rock-salt BaO in Fm-3m, no spin by r2SCAN meta-GGA → mean atomic volume 21 Å³ per atom
hexagonal Cu₅FeSc₆O₁₃ in P6̄m2 by r2SCAN+U → modulus of rigidity 49 GPa
HgAlSiSb3 in Pm by r2SCAN+rVV10 → calculated VBM–CBM gap 0.0 eV
tetragonal NbCr₄Al₇ in P4/mmm by r2SCAN meta-GGA → mass density 4.53 g/cc, energy relative to competing phases 100 meV per atom, E_coh 4.01 eV per atom, total density of states (TDOS) at EF 0.29 per eV per atom
orthorhombic CrNiSi in Pnma, double counting: fixed, bands: r2scan, kelvin: 600 by r2SCAN+DMFT at 600 K with a fixed double counting, paramagnetic → DMFT-calculated electronic gap of the paramagnet 0.0 eV, long-time local moment from DMFT 2.11 Bohr magnetons, equal-time local moment from DMFT 2.81 Bohr magnetons
triclinic NiSb₃O₆ in P1 by r2SCAN+U+rVV10 → mass density 5.98 g/cc, energy relative to competing phases 41 meV per atom
monoclinic MgPdV₂O₆ in C2/m by r2SCAN+U → calculated lowest direct bandgap 0.08 eV
triclinic Ag₂VCO₂F₆ in P1̄ by r2SCANh → ΔEf -2.1 eV per atom
trigonal Mg₂Si₃(BF₄)₄F₁₂ in P3 by r2SCAN meta-GGA → ΔEf -3.3 eV per atom
CsCr2OsO6 in P312 by r2SCAN+U → mass density 5.26 g/cc, energy relative to competing phases 16 meV per atom
BiSc2AlTe5 in P63/mmc by r2SCAN+rVV10 → ΔEf -0.7 eV per atom
Lu2CuFeO5 in P-6m2 by r2SCAN+U → mass density 7.66 g/cc, energy relative to competing phases 23 meV per atom